Computed values

Al (aluminum) [Fm$\bar{3}$m, No. 225], cleavage along a (111) plane decorated with N interstitials, 3.63 N per nm² or 1 per 4 primitive cells of the plane, neutral cell, cut between atomic planes 2.30 Å apart by r²SCAN+rVV10 on r²SCAN geometries (remark: not checked against measurements) → change in the rigid work of separation per N atom (from the pure crystal's) -0.28 eV, peak traction (in rigid separation, estimated at r2SCAN's peak opening) 14.9 GPa, relative change in the peak traction (from the pure crystal's, estimated at r2SCAN's peak opening) 6.2 %
Ru [P63/mmc], cleavage through a sheet of interstitial N in the (0001) plane, 3.95 N per nm² or 1 per 4 primitive cells of the plane, neutral cell, cut between atomic planes 2.13 Å apart by r²SCAN (remark: not checked against measurements) → change in the rigid work of separation per N atom (from the pure crystal's) -1.93 eV, peak traction (in rigid separation) 36.7 GPa, relative change in the peak traction (from the pure crystal's) -7.3 %